First-principles data

Within r2SCAN, a Zn atom (neighbours O at 1.90, 2.00 and 2.04 Å; H at 1.66 Å; nearest metal Ga at 2.80 Å; 1.66 Å from the defect) at an O vacancy with one H 3.5 Å away (charge -1; as H on metal; the missing O was bonded to 1 In and 3 Zn; the metals nearest to the vacant site are In at 1.6 Å, In at 1.8 Å, Zn at 2.0 Å, Zn at 3.6 Å and In at 3.9 Å) in amorphous InGaZnO4 (cooled at 270 K/ps) (remark: such values missed their lab check; a learned potential made the glass; metals trap two of the electrons, and in HSE06 such forms are almost never as stable as charge +1; includes a lasting rearrangement of the glass) is found to have a quadrupole coupling C_Q of ⁶⁷Zn of -21.2 MHz and a field-gradient asymmetry η of 0.40. Within PBEsol on r²SCAN+rVV10 geometries, (001)-oriented polar orthorhombic Hf0.5Zr0.5O2 (space group Pca2_1) between short-circuited oxygen-terminated RuO2(100) electrodes (8 cation planes thick, ordered alloy, rutile RuO2 strained to fit the film, abrupt single-domain model, polarization counted from cubic fluorite, with 1/2 N added for each outermost cation at its top interface) (remark: not checked against measurements; sensitive to spin; such voltages were far off in lab checks, mostly with the wrong sign) is found to have a built-in voltage (top electron barrier minus bottom, at zero displacement field) of 0.60 V. Within PBEsol on HSE06 geometries, S on O's site next to Ti on Hf's site in monoclinic HfO2 (space group P21/c) (charge -2, spin 1, on the O site with 3 Hf at a mean 2.08 Å, about C1 symmetry, nucleus: Hf with 6 O at 2.02 to 2.29 Å and 1 S at 2.51 Å, 3.46 Å from the atom with the most spin) (remark: hardly checked against measurements for such a metal; the isotropic part lacks core polarization) is found to have an isotropic ¹⁷⁷Hf hyperfine coupling a of 12.1 MHz and an axial ¹⁷⁷Hf hyperfine coupling b (A∥ = a + 2b) of 0.33 MHz. interfacial diffusion of P along the N-terminated Rh(111)–TiN(111) coincidence boundary (lattices matched 16:13 by surface cells, in-plane rotation 13.9°, TiN lattice strained to fit by -0.4% and -0.4%) was studied in r2SCAN (remark: this method missed its lab check; an idealized interface), where its segregation energy from its most stable site in bulk Rh (negative if bound) equals -1.02 eV. the reaction Ni(tmeda)Cl2(g) + 5/3 Al(CH3)3(g) → NiAl(s) + 2/3 AlCl3(g) + tmeda(g) + 5/2 C2H4(g) + 5/2 H2(g) (tmeda: tetramethylethylenediamine) was studied in CCSD(T) with measured sublimation enthalpies and rev-vdW-DF2's formation energy of the solid, where its reaction enthalpy at 298 K equals 0.41 eV. a vacancy of In beside an adatom of H in free-standing monolayer InSe was studied in r²SCAN+rVV10 (remark: such values missed their lab check), where its transition level above valence band (0/-1) equals 2.12 eV, its transition level below conduction band (0/-1) equals -0.04 eV, its transition level relative to the vacuum level (0/-1) equals -4.15 eV, its transition level above valence band (-1/-2) equals 2.38 eV, its transition level below conduction band (-1/-2) equals -0.31 eV and its transition level relative to the vacuum level (-1/-2) equals -3.89 eV. Interstitial Ag in YAG (Y3Al5O12) (space group Ia-3d) was studied in r2SCAN (remark: the guest may have taken a host atom's site), where its distance from the Ag atom to its nearest neighbour, O (charge -1) equals 2.36 Å. A Cl atom (bonded to In, and to Ir of the surface; one of 2 alike) of intact adsorbed InCl3 on Ir(111), with a quarter layer of O in fcc hollows (2×2) (coverage 0.98 per nm²) was studied in r²SCAN ΔSCF on r²SCAN+rVV10 geometries (remark: not checked against measurements; partly dissociated, with a bond stretched by over 18%), where its core-level Cl 2p3/2 binding-energy shift (relative to Cl bonded to In in gaseous InCl3, after adding the adsorbate-free surface's work function) equals -2.78 eV, its initial-state part of the Cl 2p3/2 shift (relative to Cl bonded to In in gaseous InCl3, after adding the adsorbate-free surface's work function) equals 0.10 eV and its final-state (screening) part of the Cl 2p3/2 shift (relative to Cl bonded to In in gaseous InCl3, after adding the adsorbate-free surface's work function) equals -2.88 eV. Within RPBE//rev-vdW-DF2, H2 on Rh(211) with 2.2 hfac nm⁻² preadsorbed (1.78 nm² cell, hfac: hexafluoroacetylacetonate) (remark: the same calculation in rev-vdW-DF2 missed its lab check on clean surfaces; it may split as it lands; the search may have missed a lower arrangement of the layer; the clean surface's cell may differ in width) is found to have a change in adsorption energy from the clean surface (positive if weaker) of 0.50 eV. Within HSE06, the vacancy–N complex (V(La)–N(O)) in hexagonal lanthanum oxide (space group P-3m1, #164) (charge -3, spin 1/2, on the O site with 6 La at a mean 2.73 Å, about C1 symmetry, nucleus: La with 6 O at 2.28 to 2.84 Å and 1 N at 2.73 Å, 2.73 Å from the atom with the most spin, mean of 2 alike) (remark: the isotropic part lacks core polarization) is found to have a principal ¹³⁹La hyperfine value (smallest in size) of -9.57 MHz, a principal ¹³⁹La hyperfine value (middle in size) of -17.0 MHz and a principal ¹³⁹La hyperfine value (largest in size) of -20.7 MHz. An O atom (bonded to 1 In, 1 Ga and 1 Zn; 2.76 Å from the defect) at an O vacancy with one H 2.9 Å away (charge -1; as H on metal; the missing O was bonded to 2 In, 1 Ga and 1 Zn; the metals nearest to the vacant site are In at 1.4 Å, Ga at 1.7 Å, In at 2.5 Å, Zn at 2.5 Å and In at 3.6 Å) in a-In–Ga–Zn–O with cation ratio In:Ga:Zn = 3:1:1 was studied in HSE06 on r²SCAN geometries (remark: such values missed their lab check; a learned potential made the glass; metals trap two of the electrons, and in HSE06 such forms are almost never as stable as charge +1), where its quadrupole coupling C_Q of ¹⁷O equals 4.31 MHz. The Mo interstitial (Mo(i)) in wurtzite gallium nitride (space group P63mc, #186) (charge +2, spin 1, about Cs symmetry, nucleus: Mo with 6 N at 2.08 to 2.43 Å and 5 Ga at 2.31 to 2.69 Å, part of the defect and with the most spin) was studied in PBEsol on HSE06 geometries (remark: transition-metal guests' couplings missed their lab check; the orbital term is left out, and may be large), where its isotropic ⁹⁵Mo hyperfine coupling a equals 51.9 MHz and its axial ⁹⁵Mo hyperfine coupling b (A∥ = a + 2b) equals -10.9 MHz. Within HSE06 ΔSCF on r²SCAN+rVV10 geometries, a surface O atom (bonded to H and 2 Zn; accepting an H bond from O; 0.2 Å above the adsorbate-free surface's top heavy atom) beside intact adsorbed H2O on hydroxylated wurtzite ZnO(0001), with 5.6 bridging OH per nm² (coverage 0.92 per nm²) (remark: the slab has an unscreened polarization field; the slab's own field lowers the top's lines by roughly 0.2 eV against the substrate's; a bond of the surface opens) is found to have a core-level O 1s binding energy (from the vacuum level of the adsorbate-free surface, calibrated to one measured line) of 534.37 eV and a core-level O 1s binding-energy shift (relative to the substrate's own line) of 1.26 eV. N on O's site next to Ti on In's site in bixbyite In2O3 (space group Ia-3) (charge +1, spin 1/2, on the In site with 6 O at a mean 2.19 Å, about C1 symmetry, nucleus: In with 5 O at 2.09 to 2.20 Å and 1 N at 2.50 Å, 2.5 Å from the atom with the most spin) was studied in HSE06 (remark: this charge is never the stable one; the isotropic part lacks core polarization), where its isotropic ¹¹⁵In hyperfine coupling a equals -203 MHz and its axial ¹¹⁵In hyperfine coupling b (A∥ = a + 2b) equals 10.9 MHz. An O atom (bonded to 4 In; to 3 In and 1 Ga without the defect; 3.67 Å from the defect) at an O vacancy (charge +2; the missing O was bonded to 2 In and 1 Ga; nearest metals In at 2.0 Å, In at 2.1 Å, Ga at 2.4 Å, In at 2.9 Å and Ga at 3.4 Å) in amorphous ternary oxide containing indium and gallium in a mole ratio of 2 to 1 was studied in HSE06 on r²SCAN geometries (remark: such values missed their lab check; a learned potential made the glass; includes a lasting rearrangement of the glass), where its quadrupole coupling C_Q of ¹⁷O equals -3.23 MHz. Within r²SCAN+rVV10, tetragonal (P42/nmc) Hf0.5Zr0.5O2 with Sr on 3.12% of the cation sites, compensating vacancies on 1.56% of the O sites and uncompensated vacancies on 1.56% of the O sites (stress-free, one quasi-random Zr16Hf15SrO62 cell) (remark: the tetragonal cell is distorted, and is tetragonal only on average) is found to have a mean Born effective charge of Sr of 2.60 e, a mean Born effective charge of Hf of 5.30 e, a mean Born effective charge of Zr of 5.23 e and a mean Born effective charge of O of -2.67 e. The vacancy–N complex (V(O)–N(O)) in monoclinic gallium oxide (4-fold Ga-coordinated O site (mean distance 2.01 Å) and 3-fold Ga-coordinated O site (mean distance 1.87 Å), total magnetic moment 1 μB for q = 0 and 0 μB for q = -1, metastable configuration for q = 0) was studied in DD-r²SCAN (remark: one charge is never the lowest (negative U); such values missed their lab check), where its vertical emission energy if radiative (electron capture at charge 0) equals 0.96 eV and its vertical photoionization energy (electron release from charge -1) equals 3.78 eV. An O atom (bonded to 3 In and 1 Ga; 3.77 Å from the defect) at an O vacancy holding two H (charge 0; as two H on metals; the missing O was bonded to 1 In, 2 Ga and 1 Zn; nearest metals Ga at 1.7 Å, Zn at 1.8 Å, In at 2.2 Å, Ga at 3.1 Å and In at 3.7 Å) in amorphous In-Ga-Zn oxide (In:Ga:Zn = 2:1:1) was studied in LAK on r²SCAN geometries (remark: such values missed their lab check; a learned potential made the glass), where its quadrupole coupling C_Q of ¹⁷O equals 1.54 MHz. The K interstitial (K(i)) in sphalerite (zinc sulfide) was studied in DD-RSH-CAM (remark: a lower state may be missing; this method missed its lab check), where its transition level above valence band (+1/0) equals 3.63 eV and its transition level below conduction band (+1/0) equals 0.47 eV. An O atom (bonded to 2 In, 1 Ga and 1 Zn; 2.77 Å from the defect) at an O vacancy with one H 4.2 Å away (charge -1; as H on metal; the missing O was bonded to 1 In and 2 Ga; the metals nearest to the vacant site are Zn at 1.7 Å, In at 1.8 Å, In at 2.3 Å, In at 2.4 Å and Ga at 3.5 Å) in a-In–Ga–Zn–O with cation ratio In:Ga:Zn = 4:1:1 was studied in LAK on r²SCAN geometries (remark: such values missed their lab check; a learned potential made the glass; metals trap two of the electrons, and in HSE06 such forms are almost never as stable as charge +1), where its quadrupole coupling C_Q of ¹⁷O equals 3.03 MHz. An O atom (bonded to 2 In and 1 Zn; 3.07 Å from the defect) at an O vacancy (charge 0; the missing O was bonded to 3 In; nearest metals In at 1.6 Å, In at 1.9 Å, In at 2.1 Å, In at 3.6 Å and In at 3.6 Å) in amorphous ternary oxide containing indium and zinc in a mole ratio of 5 to 1 was studied in LAK on r²SCAN geometries (remark: such values missed their lab check; a learned potential made the glass), where its quadrupole coupling C_Q of ¹⁷O equals 2.03 MHz. a ZrSSe/SnSe2 van der Waals bilayer sliding from AbC AcB to AbC BaC stacking, upper ZrSSe layer with S facing SnSe2, Se facing vacuum and Zr in between (stacking listed bottom to top, anions in uppercase, layers strained to a common in-plane lattice constant) was studied in LDA (remark: not checked against measurements), where its lattice constant equals 3.713 Å, its change in the electrostatic potential step (vacuum above minus below) equals -18.1 mV, its switchable 2D polarization (half the magnitude of the change in the vertical dipole per area) equals 0.080 pC/m, its sliding barrier (out of AbC BaC stacking) equals 24.53 meV per unit cell, its sliding barrier per area (out of AbC BaC stacking) equals 2.055 meV/Å² and its sliding barrier (out of AbC AcB stacking) equals 4.70 meV per unit cell. Within HSE06 on r²SCAN geometries, an O atom (bonded to 1 In, 1 Ga and 1 Zn; 2.95 Å from the defect) at interstitial H (charge -1; as a hydroxyl; nearest metals Zn at 2.5 Å, Ga at 2.5 Å, Ga at 2.6 Å, Zn at 2.9 Å and Ga at 3.1 Å) in a-In–Ga–Zn–O with cation ratio In:Ga:Zn = 1:2:1 (remark: such values missed their lab check; a learned potential made the glass; it may ionize in a larger cell; metals trap two of the electrons, and in HSE06 such forms are almost never as stable as charge +1; includes a lasting rearrangement of the glass) is found to have a quadrupole coupling C_Q of ¹⁷O of -5.68 MHz. the gas-phase reaction SiCl3OH + H2O → SiCl2(OH)2 + HCl was studied in CCSD(T)//ωB97X-D3(BJ), where its reaction enthalpy at 298 K equals -23.7 kJ/mol.